First-principles data

## 4H-SiC in P63mc, interstitial Rh, 4H polytype, charge +3, atom: Rh with 6 C at 2.16 to 2.20 Å and 6 Si at 2.18 to 2.67 Å, part of the defect
r2SCAN ΔSCF results
remark: such values missed their lab check, which had only other elements; less sure, as charge may have moved towards the hole
Rh 3d binding energy minus that of interstitial rhodium in charge state -1: 4.28 eV
final-state component of the Rh 3d CLS (vs. Rh_i with q = -1): -0.12 eV